DFT results

DFT (PBEsol) predicts that CaZn2N2 in P2/m (remark: doubtful: the average over energy may be far from the value at the Fermi level itself, and can even change the other way) has a near-Fermi-level density of states (DOS, window half-width ≈ 0.2 eV) of 0.121 states/eV per atom. SCAN gives HfTaTiO6 in Imm2 a near-Fermi-level density of states (DOS, window half-width ≈ 0.2 eV) of 0.520 states/eV per atom, a DOS spin polarization near E_F of 99.18 % and a largest single-site spin moment (m_max) of 0.851 Bohr magnetons.